Compound, Space group, Theory, Result
AlPtHf₄, No. 97, r2SCAN, density of states at the Fermi energy including spin-orbit interaction 0.83 per eV per atom; cohesive energy Ec including the spin-orbit interaction 6.03 eV/atom
MgSn, Pmmn, r2SCAN, density of states at the Fermi energy including spin-orbit interaction 0.32 per eV per atom
Co₄TaHf, No. 216, r2SCAN, density of states at the Fermi energy including spin-orbit interaction 0.84 per eV per atom; cohesive energy Ec including the spin-orbit interaction 5.50 eV/atom
AuY₄C₂, No. 63, r2SCAN, density of states at the Fermi energy including spin-orbit interaction 0.48 per eV per atom
IrSrGe₃, No. 107, r2SCAN, density of states at the Fermi energy including spin-orbit interaction 0.33 per eV per atom
Sc₄C₂Bi, No. 166, r2SCAN, density of states at the Fermi energy including spin-orbit interaction 0.30 per eV per atom
Ga₂Au₄MgLa, No. 166, r2SCAN, density of states at the Fermi energy including spin-orbit interaction 0.37 per eV per atom
RhPt₂Ge, No. 69, r2SCAN, density of states at the Fermi energy including spin-orbit interaction 0.80 per eV per atom
BiSn₃As₄, No. 65, r2SCAN+rVV10, density of states at the Fermi energy including spin-orbit interaction 0.41 per eV per atom
Au₄PtIr₃La₈, No. 166, r2SCAN, density of states at the Fermi energy including spin-orbit interaction 0.54 per eV per atom
Ta5Nb6Mo, Cmmm, r2SCAN, density of states at the Fermi energy including spin-orbit interaction 1.29 per eV per atom
CaSb₃, No. 12, r2SCAN+rVV10, density of states at the Fermi energy including spin-orbit interaction 0.18 per eV per atom